Compound & Symmetry & Case & Theory & Remark & Result \\
\hline
Rh$_{3}$Cu & R$\bar{3}$m & - & LDA & - & density of states within about 0.2 eV of the Fermi energy 1.155 states/eV per atom; mean magnitude of the group velocity on the Fermi surface 4.280 10⁵ m/s \\
Sc3Ga & - & (10-10) film, about 11 Å thick, with Mg for the outermost Sc & HSE06 & - & density of states within about 0.2 eV of the Fermi energy 0.604 states/eV per atom \\
Nb$_{3}$MoRu$_{2}$ & - & thin (010)-oriented layer, roughly 13 Å in thickness, corresponding to a {110} face of the cubic parent & PBEsol & - & density of states within about 0.2 eV of the Fermi energy 0.802 states/eV per atom \\
NbRh & P2/m & (001) face, thickness t = 11.3 Å & OFR2 & - & density of states within about 0.2 eV of the Fermi energy 0.800 states/eV per atom \\
RbNdO$_{2}$ & R$\bar{3}$m & (11$\bar{2}$0) face, thickness t = 3.6 Å & PBEsol & doubtful: the run may have ended in a false, metastable or unconverged electronic or spin state & density of states within about 0.2 eV of the Fermi energy 1.660 states/eV per atom \\
MgRu$_{2}$Al$_{3}$ & - & thin (110)-oriented layer, ≈9-Å-thick layer with the outermost Al substituted by In, indices in the ordered crystal's lattice basis & LDA & doubtful & density of states within about 0.2 eV of the Fermi energy 0.670 states/eV per atom \\
Pd$_{5}$Zn$_{4}$Al & P4/mmm & - & SG4 & - & density of states within about 0.2 eV of the Fermi energy 0.329 states/eV per atom \\
α-VIr & Cmmm & - & r2SCAN+SOC & - & density of states within about 0.2 eV of the Fermi energy 0.531 states/eV per atom; mean magnitude of the group velocity on the Fermi surface 2.933 10⁵ m/s \\
Ni$_{6}$Zn$_{2}$N & - & thin (111)-oriented layer, ≈12-Å-thick layer with the outermost Ni substituted by Co, indices in the ordered crystal's lattice basis & PBEsol & - & density of states within about 0.2 eV of the Fermi energy 0.873 states/eV per atom; spin polarization around the Fermi energy -55.01 %; maximum local spin moment 1.047 μ_B \\
Mg$_{5}$Sc$_{4}$ & I4/mmm & (101) face, thickness t = 8.4 Å & HSE06 & - & density of states within about 0.2 eV of the Fermi energy 0.995 states/eV per atom \\
Ti3Ir2NiIn2Al & - & (010) film, about 13 Å thick (on the ordered crystal's own axes) & r2SCAN & doubtful: the average over energy may be far from the value at the Fermi level itself, and can even change the other way & density of states within about 0.2 eV of the Fermi energy 0.678 states/eV per atom \\
Y$_{2}$Ni$_{2}$Sn & Immm & - & HSE06 & - & density of states within about 0.2 eV of the Fermi energy 0.441 states/eV per atom \\
W$_{2}$Mo$_{13}$ & P$\bar{1}$ & (110) face, thickness t = 8.4 Å & PBEsol & doubtful: a label or description may not fit the structure that was computed & density of states within about 0.2 eV of the Fermi energy 0.866 states/eV per atom \\
CaCuSn & P$\bar{6}$2m & (10$\bar{1}$0) face, thickness t = 12.7 Å & HSE06 & - & density of states within about 0.2 eV of the Fermi energy 0.422 states/eV per atom \\
Sc$_{3}$RhGaAl$_{2}$Sn$_{2}$ & Amm2 & - & rev-vdW-DF2 & - & density of states within about 0.2 eV of the Fermi energy 0.333 states/eV per atom \\
IrCo$_{2}$Al$_{4}$ & R$\bar{3}$m & (0001) face, thickness t = 12.9 Å & r2SCAN & - & density of states within about 0.2 eV of the Fermi energy 0.589 states/eV per atom \\